Simulation summary

Within HSE06 on r2SCAN geometries, a Ga atom (bonded to 5 O at 1.88 to 1.99 Å) in amorphous InGaZnO4 cooled from the melt at 270 K/ps (defect-free, quenched sample 4) (remark: such values missed their lab check; a learned potential made the glass) is found to have a C_Q(⁷¹Ga) of 9.5 MHz. Ru(CH2CHCHCH2)(CO)3/Ru(0001) was studied in optB88-vdW//rev-vdW-DF2 (remark: the same calculation in rev-vdW-DF2 missed its lab check), where its binding energy to the surface (negative if bound) equals -4.00 eV and its E_f (vs. Ru(s), CH4(g), H2O(g), H2(g)) equals 5.92 eV. Within r2SCAN+rVV10, imidazole adsorbed on α-cristobalite SiO2(101) with 4.9 single silanols per nm² (coverage 0.61 per nm², intact) is found to have a d_min(H···N) for O-H···N hydrogen bonds donated by the surface of 1.59 Å, a largest Δd(C-N) on adsorption of -0.015 Å and a largest Δd(N-H) on adsorption of 0.011 Å. Within PBE0-D3(BJ)//ωB97X-D3(BJ), gaseous Al(C5Me5)Me (name: methyl(pentamethylcyclopentadienyl)aluminium) (remark: not checked against measurements) is found to have a vertical IE of 5.56 eV, an adiabatic ionisation energy of 4.60 eV, a vertical electron affinity EA_v of 0.18 eV, an electron affinity (adiabatic, anion rearranged) of 0.73 eV and a vertical detachment energy (VDE) of the structurally rearranged anion of 1.73 eV.